When the reaction [C2H3O2]* + CoCp(CO)2 → [C2H3O2]Co(C5H5)(CO)* + CO (CoCp(CO)2 = dicarbonyl(cyclopentadienyl)cobalt) at a full inhibitor layer of acetic acid (bound by AcOH + OH* → C2H3O2* + H2O; 3.4 per nm²), less one molecule per cell, on amorphous SiO2 with 4.1 OH per nm² (1.45 nm² cell) is calculated with r2SCAN+rVV10 (remark: an unconfirmed saddle; one patch of a glass that a learned potential made; the slab has a lower form), the transition-state Bader charge of the reacting O atom is -1.22 e, the transition-state Bader charge of the reacting Co atom is 0.82 e and the transition-state Bader charge of the reacting C atom is 1.02 e. We ran transition-state theory on optB88-vdW//r2SCAN+rVV10 on (tert-butylimido)tris(dimethylamido)tantalum adsorbed on a full inhibitor layer of butanethiol (bound by BuSH → C4H9S* + ½ H2; 6.1 per nm²), less one molecule per cell, on clean (110) facet of W (1.48 nm² periodic slab model) (remark: not checked against measurements; the reference layer relaxed to a lower form; with estimated vibrations) and found that its log10(k_des/s⁻¹) for molecular desorption at 150 °C is 9.5, its log10(k_des/s⁻¹) for molecular desorption at 250 °C is 11.5 and its log10(k_des/s⁻¹) for molecular desorption at 350 °C is 12.8. When the reaction Mo(cht)(CO)3 → C10H7MoO3* + H* (by C-H scission, on the surface's metal atoms; Mo(cht)(CO)3 = tricarbonyl(cycloheptatriene)molybdenum) at a full inhibitor layer of pyridine (bound by pyridine → C5H4N* + ½ H2; 4.5 per nm²), less one molecule per cell, on pristine TiN(100) (at a gas pressure of 10 Pa, in a 1.78 nm² simulation cell) is calculated with transition-state theory on rev-vdW-DF2//r2SCAN+rVV10 (remark: not checked against measurements; its electronic state is in doubt; with estimated vibrations), the decadic logarithm of the rate coefficient in s⁻¹ for reaction out of the adsorbed state at 250 °C is -12.2. We ran r2SCAN+rVV10 on the reaction [C4H9S]* + SiH2(NEt2)2 → NEt2* + [C4H9S]SiH2(NEt2) (SiH2(NEt2)2 = bis(diethylamino)silane) at a full inhibitor layer of butanethiol (bound by BuSH → C4H9S* + ½ H2; 5.7 per nm²), less one molecule per cell, on clean (0001) facet of Ru (1.57 nm² periodic slab model) (remark: not checked against measurements; from a constrained structure, not a true saddle) and found that its apparent activation energy relative to the separated reactants is 2.35 eV and its barrier height measured from the adsorbed state is 2.98 eV.